Q: What does DFT (r2SCAN) give for Mg and Sr on each other's sites in SrMg2N2 (P-3m1) (charge: 0)?
A: The energy to exchange two nearby atoms is 2.75 eV.

Task: estimate the r2SCAN+rVV10 result for the Cd–Mg exchange defect in Cd4MgS5 (I-4) (charge: 0).
Answer: energy to exchange two nearby atoms 0.02 eV